| Crystal | Symmetry | System | Method | Remark | Result |
|---|---|---|---|---|---|
| TiC | #225 | F bound to the C vacancy, F next to 6 Ti | r²SCAN | - | vibrational energy ħω of F in the fixed host (lowest of three modes) 37 meV; vibrational energy ħω of F in the fixed host (middle of three modes) 37 meV; vibrational energy ħω of F in the fixed host (highest of three modes) 37 meV |
| monoclinic ZrO₂ | #14 | La–Cl complex (La_{Zr}–Cl_{O}), charge +2, on the O site with 3 Zr at 2.05 to 2.16 Å, atom: Zr with 6 O at 2.01 to 2.22 Å and 1 Cl at 2.51 Å, 2.4 Å from the defect | r²SCAN ΔSCF | such values missed their lab check, which had only other elements | core-level Zr 3d binding-energy shift (relative to the perfect crystal) 0.57 eV; initial-state part of the Zr 3d shift (relative to the perfect crystal) 0.62 eV; final-state (screening) part of the Zr 3d shift (relative to the perfect crystal) -0.05 eV |
| AlTa₂C | #194 | F bound to the C vacancy, F next to 3 Ta and 3 Al | r²SCAN | - | vibrational energy ħω of F in the fixed host (lowest of three modes) 38 meV; vibrational energy ħω of F in the fixed host (middle of three modes) 53 meV; vibrational energy ħω of F in the fixed host (highest of three modes) 53 meV |
| rutile SnO₂ | #136 | In–Al complex (In_{Sn}–Al_{Sn}), charge -1, spin 1/2, about Cs symmetry, nucleus: Sn with 6 O at 2.01 to 2.18 Å, 2.18 Å from the atom with the most spin | DD-PBE0 on HSE06 geometries | the isotropic part lacks core polarization | isotropic ¹¹⁹Sn hyperfine coupling a 130 MHz; axial ¹¹⁹Sn hyperfine coupling b (A∥ = a + 2b) 6.90 MHz |
| zinc-blende-type AlN alloyed with Be and Hf at cation fractions of 8.33% and 8.33%, respectively | - | stress-free, one quasi-random Al40Be4Hf4N48 cell | PBEsol | not checked against measurements | lattice constant a 4.394 Å |
| amorphous InZnO_x (In/Zn = 5/1) | - | O atom (bonded to 3 In; 3.79 Å from the defect) at an O vacancy with one H 3.7 Å away (charge -1; as H on metal; the missing O was bonded to 3 In; the metals nearest to the vacant site are In at 1.9 Å, In at 2.0 Å, In at 2.4 Å, In at 2.7 Å and Zn at 4.0 Å) | HSE06 on r²SCAN geometries | such values missed their lab check; a learned potential made the glass; the structure isn't a minimum in HSE06; it may ionize in a larger cell; metals trap two of the electrons, and in HSE06 such forms are almost never as stable as charge +1 | quadrupole coupling C_Q of ¹⁷O 7.63 MHz |
| θ-Al₂O₃ | #12 | Si–N complex (Si_{Al}–N_{O}), charge +1, spin 1/2, on the Al site with 4 O at a mean 1.77 Å and the O site with 3 Al at a mean 1.79 Å, about C1 symmetry, nucleus: O with 3 Al at 1.76 to 1.86 Å, 2.89 Å from the atom with the most spin | HSE06 | - | net p spin on the atom (in its PAW sphere) 0.018 electrons |
| diamond cubic Si | - | Cr–In complex (Crᵢ–In_{Si}), net spin 4 μB at charge +1 and 5 μB at charge 0 | HSE06 | - | transition level above valence band (+1/0) 0.34 eV; transition level below conduction band (+1/0) 0.80 eV |
| outward diffusion of H at the Al-terminated γ-TiAl(110) surface | - | indices of the four-atom cell, 1.5 H atoms/nm², from its most stable site 2.15 to 5 Å deep to that up to 2.15 Å deep | RPBE on rescaled rev-vdW-DF2 geometries | not checked against measurements | overall barrier (without zero-point energy) 0.52 eV |
| threefold-coordinated Ga atom with one dangling bond and three As neighbours, near the interface between HfO₂ and GaAs(110) | - | 1.0 Å into the GaAs from interface 2, the lower (110) face of GaAs against HfO2, total charge 0, reaction: Ga• + NH3 → Ga-NH2 + H | r²SCAN+rVV10 + transition-state theory with a kT/h prefactor | one path at one site in one model; the released atom ends up bonded, not free; not checked against measurements | log10 of the zero-point-corrected reverse rate per second (at 125 °C) 1.9; log10 of the zero-point-corrected reverse rate per second (at 400 °C) 6.6 |
| NH₂ on the Al/Co-terminated (110) surface of CoAl at an initial Al(CH₃) coverage of 6.6 nm⁻² | - | 0.91 nm² cell | rev-vdW-DF2 | the layer rearranges into a higher form than its reference, and a lower one may exist | net Bader charge on the adsorbate -0.67 e; work function change on adsorption -0.16 eV; highest harmonic wavenumber of the adsorbate 3431 cm-1 |
| Hf(HN(CH3)2)(N(CH3)2)3N adsorbed on Hf/N-terminated HfN(100) | - | - | rev-vdW-DF2 | - | shortest bond from adsorbate Hf to surface N 2.21 Å; shortest bond from adsorbate Hf to surface Hf 3.08 Å; shortest bond from adsorbate N to surface Hf 1.98 Å; longest Hf-N bond length within the adsorbate 2.68 Å; longest C-N bond length within the adsorbate 1.48 Å |
| hydroxylated α-cristobalite SiO₂(101) (single silanols, 4.9 OH/nm²) | - | band of the antisymmetric Si-O stretch of O bonded to two Si (one mode per cell) at the reacting site before the step O-SiMe3* + Al2Me6 → O-Al2Me5* + SiMe4 (earlier: SiMe3(NMe2) binds at O-H and loses NMe2 as HNMe2), 1.6 nm² cell | r²SCAN+rVV10 | not checked against measurements | infrared intensity (per cell, field normal to the surface) 360 km/mol |
| reaction CoCp2* → Co(Cp)* + (Cp)* on Co/Si-terminated CoSi(100) precovered with 5.1 CH3 per nm² | - | 1.56 nm² cell | harmonic transition-state theory on RPBE//rev-vdW-DF2 | a lower path may have been missed; DFT didn't follow the whole path; may be too fast, as any rise to the separated fragments isn't counted | log10 of the reaction probability per collision from the gas (300 °C, if the layer doesn't block it) -32.4 |
| MgZnO2 (Pmc21) with Mo on 12.5% of the Mg sites (2.6×10²¹ cm⁻³) | - | ordered alloy, periodic array of neutral dopants, at the undoped r2SCAN lattice, site symmetry 1, no spin-orbit coupling | HSE06 on r²SCAN geometries | not checked against measurements; the host is distorted throughout the cell; another form is close in energy, and other methods may prefer it; the conduction band edge is ill-defined | shift on doping of the lowest level into which the conduction band edge splits (minority spin) -1.451 eV; spectral weight of the lowest level into which the conduction band edge splits (minority spin) 45 %; shift on doping of the second-lowest level into which the conduction band edge splits (minority spin) 0.881 eV; spectral weight of the second-lowest level into which the conduction band edge splits (minority spin) 44 % |
| gaseous RhH(EtCp)(GeH3) | - | - | ωB97X-D3(BJ) | a species has a lower isomer | dipole moment 3.58 D |
| AlN | #186 | Al knock-on, wurtzite structure, bonded to 4 N, 192-atom cell at 0 K, kicked about 3° off [000-1], 69° from pointing at a bonded neighbour, on a line that passes 0.2 Å from the N atom 3.1 Å ahead, one trajectory after a recoil of 106 eV | r²SCAN molecular dynamics | - | potential energy over the perfect crystal's (at 35.78 fs) 49.61 eV; potential energy over the perfect crystal's (at 53.38 fs) 70.34 eV; potential energy over the perfect crystal's (at 80.78 fs) 65.50 eV; potential energy over the perfect crystal's (at 120.06 fs) 50.73 eV; potential energy over the perfect crystal's (at 179.75 fs) 50.48 eV; potential energy over the perfect crystal's (at 269.83 fs) 36.64 eV |
| amorphous In-Zn oxide (In:Zn = 1:2) | - | O atom (neighbours Zn at 1.94 Å (which has 4 O), In at 2.06 Å (5 O), In at 2.10 Å (6 O)), defect-free, quenched sample 2, 1 eV broadening, energy scale calibrated to ZnO's measured peak | r²SCAN with a full core hole | such values missed their lab check; a learned potential made the glass | onset of the O K-edge absorption (where the cross-section reaches 0.25 Mb) 531.54 eV; centroid of the O K-edge absorption (over 528 to 548 eV) 538.24 eV; peak energy of the O K-edge absorption (1st of 2 peaks) 533.1 eV; peak energy of the O K-edge absorption (2nd of 2 peaks) 537.1 eV |
| Al₃Ru₂ | #139 | Co diffusing by the vacancy mechanism, on Ru's site, paired with a vacancy of Ru, rich limits set by the pure elements or spontaneous vacancies, ignoring other compounds | PBEsol on r²SCAN geometries | the same calculation in r2SCAN missed its lab check; an upper bound; diffusion in real samples may be far faster | activation energy of diffusion with equilibrium vacancies (Ru-rich) 5.51 eV; activation energy of diffusion with equilibrium vacancies (Al-rich) 3.83 eV |
| W(110) clean surface | - | reaction W(CO)6 → W(CO)5* + CO* (dissociative adsorption), 1.13 nm² cell | rev-vdW-DF2//r²SCAN+rVV10 | not checked against measurements | reaction energy (from the separated reactants to the product, at the best site found) -5.39 eV |
| periclase (MgO) | - | Na–Na complex (Na_{Mg}–Na_{Mg}), in its lowest form at each charge | HSE06 | the pair may not be bound; not checked against measurements | lowest principal value of the elastic dipole (positive if it expands the crystal) (charge -2, Fermi level at the valence band top) 12.5 eV; middle principal value of the elastic dipole (positive if it expands the crystal) (charge -2, Fermi level at the valence band top) 13.1 eV; highest principal value of the elastic dipole (positive if it expands the crystal) (charge -2, Fermi level at the valence band top) 14.5 eV |
| an extra Mo atom in amorphous Sc2O3 | - | charge +4, Fermi level at mid-gap, mean over cells' lowest sites | r²SCAN+rVV10 on r²SCAN geometries | not checked against measurements; a learned potential made the glass | solution energy (against bulk Mo) -0.98 eV; solution energy (against a free Mo atom) -6.97 eV |
| threefold-coordinated Si atom with one dangling bond and three N neighbours, near the interface between Si₃N₄ and GaN(11̄00) | - | 4.5 Å into the amorphous Si3N4 from interface 1, total charge 0, reaction: Si• + H2 → Si-H + H | r²SCAN | one path at one site in one model; the released atom ends up bonded, not free; not checked against measurements | energy of the initial state relative to the neutral dangling bond alone and H2 in the gas 0.53 eV; energy of the transition state relative to the neutral dangling bond alone and H2 in the gas 0.98 eV |
| conversion of Ni(CH₃N(CH₂)CH₂CH₂N(CH₃)CH₃)Cl₂* to NiCl₂* plus CH₃N(CH₂)CH₂CH₂N(CH₃)CH₃* on the Ni₂Al₃(101̄1) slab terminated by aluminum | - | - | harmonic transition-state theory on r²SCAN+rVV10//rev-vdW-DF2 | the same calculation in rev-vdW-DF2 missed its lab check on barriers | log10 of the forward rate constant in s⁻¹ (200 °C) 6.4; log10 of the forward rate constant in s⁻¹ (300 °C) 7.6; log10 of the forward rate constant in s⁻¹ (400 °C) 8.4; log10 of the backward rate constant in s⁻¹ (300 °C, per site at unit coverages) 3.3 |